Calculated properties

compound, symmetry, case, functional, remark, result
HfO2, Pca21, "Sr on Hf's site next to Sr on Hf's site, in its lowest form at each charge", r2SCAN, not checked against measurements, "transition level ε(-/0) measured from the VBM 0.30 eV; pressure coefficient of the (0/-1) transition level relative to the valence band maximum 4 meV/GPa; pressure dependence of the (0/-1) level depth below E_C, d(E_C − E_T)/dP 7 meV/GPa"
β-gallium(III) oxide, #12, "Ga monovacancy adjacent to S incorporated on the O sublattice (VGa–SO), Ga site: 4-fold O coordination, mean distance 1.84 Å, O site: 3-fold Ga coordination, mean distance 1.91 Å, net moment 1 μB (q = -2) and 0 μB (q = -3)", DD-r²SCAN, one charge is never the lowest (negative U), transition level ε(3-/2-) measured from the VBM 3.71 eV; transition level ε(3-/2-) measured down from the CBM 1.84 eV
rutile germania, -, "Sc incorporated on the Ge sublattice (ScGe), most stable configuration of each charge state", HSEsol, not checked against measurements, "transition level ε(-/0) measured from the VBM 0.16 eV; pressure coefficient of the (0/-1) transition level relative to the valence band maximum -3 meV/GPa; pressure dependence of the (0/-1) level depth below E_C, d(E_C − E_T)/dP 55 meV/GPa"
β-Si3N4, P63/m, "P on Si's site next to interstitial O, net spin 0 μB at charge +1 and 1 μB at charge 0, in a metastable form at charge 0", HISS, the pair isn't bound at some charges; this method missed its lab check, transition level ε(0/+) measured from the VBM 4.68 eV; transition level ε(0/+) measured down from the CBM 1.95 eV
zinc-blende indium antimonide, #216, Be incorporated on the In sublattice (BeIn), HSE06 + a hydrogenic model with r²SCAN's band mass, "an unsure finite-size correction; spin-orbit coupling matters here, and is left out; this method missed its lab check", transition level ε(-/0) measured from the VBM 0.02 eV; transition level ε(-/0) measured down from the CBM 0.35 eV
rhombohedral antimony(III) telluride, #166, Li incorporated on the Sb sublattice (LiSb), DD-RSH-CAM + a hydrogenic model with r²SCAN's band mass, "an unsure finite-size correction; spin-orbit coupling matters here, and is left out; this method missed its lab check", transition level ε(-/0) measured from the VBM 0.00 eV; transition level ε(-/0) measured down from the CBM 0.28 eV; transition level ε(2-/-) measured from the VBM 0.00 eV; transition level ε(2-/-) measured down from the CBM 0.28 eV
zircon-type hafnium silicate, -, "N incorporated on the O sublattice (NO), spin magnetic moments of 1 and 2 μB in charge states +4 and +3, respectively", HISS, it has rearranged away from the named sites; the same atoms are lower as another defect; one charge is never the lowest (negative U); the spin is unsure; this method missed its lab check, transition level ε(3+/4+) measured from the VBM 3.41 eV; transition level ε(3+/4+) measured down from the CBM 4.80 eV
wurtzite gallium nitride, #186, "Fe at an interstitial site (Fe_i), spin magnetic moments of 5 and 4 μB in charge states +3 and +2, respectively", HISS, this method missed its lab check, transition level ε(2+/3+) measured from the VBM 0.18 eV; transition level ε(2+/3+) measured down from the CBM 3.88 eV
4H-SiC, P63mc, "B on C's site next to Be on Si's site, in its lowest form at each charge", DD-r²SCAN, the pair may not be bound; not checked against measurements, "transition level ε(3-/2-) measured from the VBM 3.28 eV; pressure coefficient of the (-2/-3) transition level relative to the valence band maximum 5 meV/GPa; pressure dependence of the (-2/-3) level depth below E_C, d(E_C − E_T)/dP -2 meV/GPa"
sapphire (aluminum oxide), -, "Be incorporated on the Al sublattice (BeAl), spin magnetic moments of 1 and 0 μB in charge states 0 and -1, respectively", r2SCAN, this method missed its lab check, transition level ε(-/0) measured from the VBM 0.55 eV; transition level ε(-/0) measured down from the CBM 6.60 eV
monoclinic ZrO2, P21/c, "Cl on O's site, on the O site with 3 Zr neighbours at a mean 2.09 Å, net spin 1 μB at charge 0 and 0 μB at charge -1", HISS, this method missed its lab check, transition level ε(-/0) measured from the VBM 5.97 eV; transition level ε(-/0) measured down from the CBM 0.17 eV
α-quartz silica, #154, "Zr incorporated on the Si sublattice adjacent to Al incorporated on the Si sublattice (ZrSi–AlSi), most stable configuration of each charge state", DD-r²SCAN, the pair may not be bound; not checked against measurements, "transition level ε(-/0) measured from the VBM 3.39 eV; pressure coefficient of the (0/-1) transition level relative to the valence band maximum 29 meV/GPa; pressure dependence of the (0/-1) level depth below E_C, d(E_C − E_T)/dP 100 meV/GPa"